First-principles data

Si4O5N2 on Si(001), O atom (bonded to 2 Si at 1.63 to 1.64 Å with an angle of 130°; 0.2 Å from the defect's centre; 3.2 Å into the amorphous Si4O5N2 from the interface) at an N vacancy (charge 0; spin moment 1 μB; 3.0 Å into the amorphous Si4O5N2 from the interface) in a stack
functional: hybrid DFT (HSE06)
remark: one small model of the interface; atoms move off their sites
q_O (IAO, ground state): -0.92 e